Ca3NbO4 (space group P2/c); HSE; average DOS within approximately ±0.4 eV of the Fermi level 0.099 states/eV per atom
Hf2TiZr6Ag3 (space group Cmmm), -1.5% isotropic strain within the (001) plane; HSE; average DOS within approximately ±0.4 eV of the Fermi level 0.682 states/eV per atom; E_strain 4.154 meV per atom; mean in-plane normal stress in the tension-positive convention -2.029 GPa
Ti3RuCoCu (space group P4mm); WC; average DOS within approximately ±0.4 eV of the Fermi level 0.944 states/eV per atom
Ta3NbMo2C6 (space group P3m1); TPSS; average DOS within approximately ±0.4 eV of the Fermi level 0.419 states/eV per atom
FePtNi10 (space group C2/m), -2.4% [010] uniaxial strain, lateral dimensions fixed; HISS; average DOS within approximately ±0.4 eV of the Fermi level 0.178 states/eV per atom; spin polarization P close to the Fermi level 7.39 %; highest spin magnetic moment among all atomic sites 3.487 μB; E_strain 5.012 meV per atom; uniaxial stress σ (positive in tension) -6.065 GPa
In5Ga2N5As2 (space group R3m), at 3 GPa; HSE; average DOS within approximately ±0.4 eV of the Fermi level 0.074 states/eV per atom
MnReRh4Al6 (space group I4/mmm); GGA-PBEsol; average DOS within approximately ±0.4 eV of the Fermi level 0.387 states/eV per atom; spin polarization P close to the Fermi level -32.16 %; Hill shear modulus 106.3 GPa; modulus of elasticity (Hill average) 270.9 GPa; frequency of the highest optical mode at Γ in the computed cell 404.4 1/cm; highest spin magnetic moment among all atomic sites 2.646 μB
In6NPSb4 (space group Pmm2); r²SCAN; average DOS within approximately ±0.4 eV of the Fermi level 0.095 states/eV per atom